DFT results

Q: What does PBEsol give for iron silicide (Fe2Si) [#189] (at 1.5 GPa)?
A: The average volume per atom is 10.9 Å3/atom.

Task: estimate the HSEsol result for BaSrSi4 [P6/mmm] (on the lattice of BaCaSi4).
Answer: DOS near E_F (about ±0.4 eV) 0.409 states/eV per atom